{"compound": "reaction Ru(cymene)(chd)* → Ru(cyclo[C(CH(CH3)2)CHCHC(CH2)CHCH])(chd)* + H* on Ru(0001) precovered with 0.6 cymene per nm²", "system": "1.59 nm² cell, chd: 1,3-cyclohexadiene, cymene: p-cymene", "method": "optB88-vdW//rev-vdW-DF2", "remark": "the same calculation in rev-vdW-DF2 missed its lab check on clean surfaces' barriers; any barrier to entering the layer is left out", "apparent activation barrier, referenced to the gas-phase reactant [eV]": -1.03}
{"compound": "loss of one H atom from adsorbed CH3CH2CH3 to the Mo(110) surface, leaving CH3CH2CH2* and H*", "method": "RPBE//rev-vdW-DF2", "apparent activation barrier, referenced to the gas-phase reactant [eV]": 1.30}
{"compound": "Rh(CH2CHCH2)3* → Rh(CH2CHCH2)2(CH2CHCH)* + H* on Rh(111) precovered with 3.8 NH/nm²", "system": "slab area 1.57 × 10⁻¹⁴ cm² per cell", "method": "r²SCAN+rVV10//rev-vdW-DF2", "remark": "the same calculation in rev-vdW-DF2 missed its lab check on clean surfaces' barriers; any barrier to entering the layer is left out; the slab's lower magnetic state isn't used", "apparent activation barrier, referenced to the gas-phase reactant [eV]": -0.50}
{"compound": "reaction HCl* → Cl* + H* on Si-terminated C54-TiSi2(111) precovered with 10.3 Cl per nm²", "system": "slab area 1.36 × 10⁻¹⁴ cm² per cell", "method": "RPBE//rev-vdW-DF2", "remark": "the layer has a lower arrangement that the search missed; the surface itself rearranges; counts from the reactant's rearranged layer; may include a further rebuilding of the surface; the saddle is mainly another motion than the bond's breaking", "apparent activation barrier, referenced to the gas-phase reactant [eV]": 1.23, "coverage-induced shift of the transition-state energy from its clean-surface value, both relative to the gas phase [eV]": 0.98}
{"compound": "elementary step BH2N(C(CH3)(NCH3))(CH3)* → BH2* + Me-amd* on the (111) surface of iridium", "system": "Me-amd: N,N'-dimethylacetamidinate", "method": "rev-vdW-DF2", "remark": "this method missed its lab check; only an estimate, as no saddle converged; further bonds break past the saddle", "apparent activation barrier, referenced to the gas-phase reactant [eV]": -2.12}